Computed values

## α-cristobalite SiO2(101) surface with 4.9 single silanol groups per nm², band of the O-H stretch of weakly hydrogen-bonded OH bonded to Si (the higher in wavenumber of 2 such; 2 modes per cell) at the reacting site before the step O-SiMe3* + WF6 → O-WF5* + SiMe3F (earlier: SiMe3(NMe2) binds at O-H and loses NMe2 as HNMe2), lateral cell size 1.6 nm²
r2SCAN+rVV10 results
remark: such values missed their lab check in r2SCAN+rVV10; rough for a hydrogen-bonded group
ν_anh (Morse estimate): 3557 1/cm

## hydroxylated (0001) surface of hexagonal La2O3 with 10.0 OH groups per square nanometer, band of the O-H stretch of hydrogen-bonded OH bonded to two La and Mo (one mode per cell) at the reacting site after the step O-H* + MoO2Cl2 → O-MoO2Cl* + HCl, lateral cell size 1.2 nm²
r2SCAN+rVV10 results
remark: such values missed their lab check in r2SCAN+rVV10; one of several forms of this termination; the product may have lower forms; rough for a hydrogen-bonded group
ν_anh (Morse estimate): 3379 1/cm

## amorphous InGaZnO4 surface carrying 6.9 × 10¹⁴ OH/cm², band of the O-H stretch of hydrogen-bonded OH bonded to Ga and In (the lower in wavenumber of 2 such; one mode per cell) at the reacting site after the step O-H* + O-WF5* → (O)2WF4* + HF (earlier: WF6 binds at O-H and loses F as HF), lateral cell size 1.2 nm²
r2SCAN+rVV10 results
remark: such values missed their lab check in r2SCAN+rVV10; one small patch, and a learned potential made the glass; the product may have lower forms; rough for a hydrogen-bonded group
ν_anh (Morse estimate): 2886 1/cm